We ran PET-OMat-S (machine-learned potential) on Pt$_2$Pd$_4$Si$_3$ (Amm2, no. 38) (remark: without LO-TO splitting) and found that its maximum zone-center phonon frequency (no LO-TO splitting) is 380 1/cm.
We ran GGA-PBEsol on Ag$_2$SrGe$_2$ (I4/mmm, no. 139) and found that its ΔE$_f$ is -0.4 eV/atom.
When Ti$_3$Sr$_2$BaO$_9$ (P4/mmm, no. 123) is calculated with DFT-LDA, the electron effective mass is 0.53 m_e.
When CoFe$_3$Li$_4$Se$_8$ (R-3m, no. 166) is calculated with vdW-DF-C09 (remark: doubtful: it includes the strain energy of another functional's geometry), the ΔE$_f$ is -0.5 eV/atom.
We ran GGA-PBEsol on AlMg$_{10}$As (Amm2, no. 38) (uniaxial strain ∥ [010]: +1.2%) and found that its unit-cell edge length a is 10.13 angstrom, its lattice constant b is 3.223 angstrom, its unit-cell parameter c is 15.67 angstrom, its ρ is 2.238 g cm⁻³, its mean nearest-neighbour distance is 3.003 angstrom and its shortest Mg nearest-neighbour distance is 2.900 angstrom.
When α-Si$_3$N$_4$ (P31c, no. 159) ((0001) plane strained biaxially by +2%) is calculated with GGA-PBEsol, the unit-cell edge length a is 7.945 angstrom, the unit-cell parameter c is 5.590 angstrom, the ρ is 3.049 g cm⁻³, the mean nearest-neighbour distance is 1.750 angstrom, the shortest Si nearest-neighbour distance is 1.741 angstrom and the longest Si bond length in the first coordination shell is 1.771 angstrom. Experimentally, unstrained Si3N4 (α, P31c) has a density of 3.2 g/cm³ (ceramic, hot pressed). Experimentally, unstrained Si3N4 (α, hexagonal, P31c) has a = 7.8 Å.
We ran PET-OMAD-S (machine-learned potential) on beta-AlLi and found that its volume per atom is 16 A^3/atom.
When ZrSiC$_2$ (R3m, no. 160) is calculated with GGA-PBE, the volume per atom is 13 A^3/atom.
When AuNaBr$_3$ (C2/m, no. 12) (strained +3.38% in shear between [001] and [010]) is calculated with GGA-PBE, the mean nearest-neighbour distance is 2.586 angstrom, the shortest Au nearest-neighbour distance is 2.478 angstrom and the longest Au bond length in the first coordination shell is 2.527 angstrom.
When PaOBr$_3$ (C2/m, no. 12) (strained +2.4% in shear between [100] and [010]) is calculated with HSE06 hybrid DFT, the calculated lowest direct band-gap energy E$_{dir}$ is 3.146 eV.
We ran GGA-PBE on Na2KAlF6 (Fm-3m) (on the lattice of Na2KScF6) and found that its calculated lowest direct band-gap energy E$_{dir}$ is 4.652 eV.
When Zr$_2$CoNaH$_{11}$ (C2/m, no. 12) is calculated with PBE+U, the calculated energy band gap is 0.0 eV.
When Mg$_4$SiGe (P4/mmm, no. 123) (uniaxial strain ∥ [100]: -3%) is calculated with GGA-PBE (remark: without LO-TO splitting), the maximum zone-center phonon frequency (no LO-TO splitting) is 326 1/cm.
When a sheet of CoPd5Br2 is calculated with r2SCAN meta-GGA, the vacuum work function is 5.3 eV.
We ran DFT-LDA on HfTa (R-3m) and found that its volume per atom is 19 A^3/atom.
When Ni$_2$FeCrP$_2$ (P-62m, no. 189) ((0001) plane strained biaxially by -1.5%) is calculated with PET-OMat-S (machine-learned potential), the volume per atom is 11 A^3/atom.
We ran GGA-PBEsol on YVO3 (Imma) and found that its ΔE$_f$ is -2.9 eV/atom.
When Li2ZnSnS4 (I-42m) (-0.75% uniaxial strain along [100]) is calculated with r2SCAN meta-GGA, the E$_{strain}$ is 0.114 meV per atom and the uniaxial tensile stress (negative in compression) is -0.208 GPa.
We ran r2SCAN meta-GGA on In$_7$As$_3$Sb$_4$ (Cm, no. 8) and found that its volume per atom is 32 A^3/atom.
When NiRu (P4/mmm, no. 123) (strained +1.5% in shear between [001] and [100]) is calculated with GGA-PBEsol, the lowest zone-center optical phonon frequency (negative if imaginary) is 183.8 1/cm.
We ran PBE+SOC on In$_3$Ni$_2$ (P-3m1, no. 164) (at p = 8 GPa) and found that its DOS near E$_F$ (about ±0.2 eV) is 0.309 states/eV per atom.
We ran rev-vdW-DF2 on SnCdF$_4$ (R-3m, no. 166) and found that its ΔE$_f$ is -2.3 eV/atom.
We ran GGA-PBE on NdAuAl4Ge2 (R-3m) (-1% biaxial strain in the (10-10) plane) and found that its spin polarization P close to the Fermi level is 69.04 %, its maximum atom-resolved spin moment is 3.337 μ_B, its E$_{strain}$ is 1.862 meV per atom and its mean in-plane normal stress in the tension-positive convention is -1.485 GPa.
When rhombohedral SbI3 (R-3) (+3% biaxial strain in the (0001) plane) is calculated with PBE+D3(BJ), the static dielectric constant κ is 17. In the lab, unstrained SbI3 (R-3) shows a static permittivity of 9.1 (293 K, at 375 MHz).